{"formula": "MgPd5Te", "sg": "P4/mmm", "case": "I substituting for Te, 1 in 4", "xc": "SOGGA", "remark": "doubtful: it includes the strain energy of another functional's geometry", "substitution energy [eV]": 1.25}
{"formula": "SrLaIr", "sg": "P3m1", "case": "Y substituting for La, 1 in 9", "xc": "mBEEF", "remark": "doubtful: it includes the strain energy of another functional's geometry", "substitution energy [eV]": 0.40}
{"formula": "SrScSb", "sg": "I4/mmm", "case": "Zr_Sc, substituted fraction x = 1/10", "xc": "PET-OMat-S (machine-learned potential)", "substitution energy [eV]": 0.43}
{"formula": "BaMgSiS4", "sg": "P21/m", "case": "Cs_Ba, substituted fraction x = 1/4", "xc": "HSE06 hybrid DFT", "remark": "doubtful: it includes the strain energy of another functional's geometry", "substitution energy [eV]": 3.31}
{"formula": "Ta3Zn2N", "sg": "P4132", "case": "Se_N, substituted fraction x = 1/4", "xc": "r2SCAN+D3(BJ)", "substitution energy [eV]": 4.69}
{"formula": "Ti4CuAl3", "sg": "P3m1", "case": "Ga_Al (next to 9 Al and 3 Cu), substituted fraction x = 1/12", "xc": "GAM", "substitution energy [eV]": -0.22}
{"formula": "CdZn3S2Se2", "sg": "P-4m2", "case": "P substituting for S, 1 in 8", "xc": "GGA-PBEsol", "substitution energy [eV]": 2.14}
{"formula": "ScNi4Cd", "sg": "F-43m", "case": "Co_Ni, substituted fraction x = 1/16", "xc": "GGA-PBEsol", "substitution energy [eV]": 0.51}
{"formula": "orthorhombic RuB2", "case": "Be_Ru, substituted fraction x = 1/8", "xc": "DFT-LDA", "remark": "doubtful: it includes the strain energy of another functional's geometry", "substitution energy [eV]": 2.21}
{"formula": "BaAl2S2Se2", "sg": "Cccm", "case": "As_S, substituted fraction x = 1/8", "xc": "PBEsol+D3", "remark": "doubtful: it includes the strain energy of another functional's geometry", "substitution energy [eV]": 3.07}
{"formula": "Mg4In3", "sg": "P63/m", "case": "Ag substituting for Mg (next to 9 In and 3 Mg), 1 in 16", "xc": "HSE06 hybrid DFT", "remark": "doubtful", "substitution energy [eV]": 0.05}
{"formula": "Mo6IrPt", "sg": "Pm-3", "case": "Fe substituting for Ir, 1 in 4", "xc": "r2SCAN meta-GGA", "substitution energy [eV]": 0.46}